Q: What does r2SCAN ΔSCF on HSE06 geometries give for a Zn atom (bonded to 3 O at 1.90 to 1.92 Å; 2.7 Å from the defect's centre; 1.7 Å into the amorphous InGaZnO4 from the interface) at an O vacancy with added S (charge +6; 2.3 Å into the amorphous InGaZnO4 from the interface) in a stack of amorphous Al2O3/amorphous InGaZnO4 heterostructure (remark: atoms' shifts narrowly missed their lab check; one small model of the interface; includes a wider rearrangement of the stack; an unsure alignment; atoms move off their sites; the passivant doesn't stay bonded at the defect)?
A: The Zn 2p BE shift (reference: mean peak position inside the amorphous InGaZnO4, defect absent) is 1.60 eV.

Task: estimate the r2SCAN meta-GGA result for cleavage along the (100) plane of titanium disilicide (space group Cmcm, No. 63) (C49 phase with a < c < b, cleaved so that one atomic plane's atoms go partly to each side, leaving 1 Ti and 1 Si per cell on top of one surface and 1 Ti and 3 Si per cell on the other) (remark: r2SCAN probably overstates the clean faces' magnetism; this cut was chosen for its relaxed work, and a flat one may break fewer bonds).
Answer: maximum local magnetic moment at a rigid opening of 1.9 Å 0.44 μB, maximum local magnetic moment at a rigid opening of 2.6 Å 0.65 μB, maximum local magnetic moment at a rigid opening of 3.6 Å 0.65 μB and largest magnetic moment on any atom after complete rigid separation 0.64 μB

Q: What does rev-vdW-DF2 give for the reaction Rh(cod)(Cp)* → Rh(Cp)* + cod* on Rh(211) (cod: 1,5-cyclooctadiene) (remark: this method missed its lab check; an adsorbate's ring lies on the surface, and has nearly left its metal; DFT didn't follow the whole path)?
A: The intrinsic activation energy of the surface step, from the adsorbed reactant is 0.45 eV.

Task: estimate the HSE06-D3(BJ)//r2SCAN+rVV10 result for the etch step (*N)2(*NH)Si(NH2) + HCl(g) → (*N)(*NH)SiCl(NH2) + *NH (HCl breaking the Si-N back bond (to *N)) on a-Si3N4 with 4.3 NH2/nm² and 4.3 NH/nm² (four-coordinate Si site, Si-N = 1.71/1.71/1.81/1.85 Å in the initial state, 1.85 Å bond dissociates, 1.16 nm² periodic cell) (remark: one patch of a glass that a learned potential made; one site of one small amorphous model; the surface is metastable, as it has a lower form).
Answer: computed pre-reaction bandgap of the thin slab with surface states 4.34 eV, slab HOMO energy vs. vacuum before the reaction step -5.17 eV and slab LUMO energy vs. vacuum before the reaction step -0.83 eV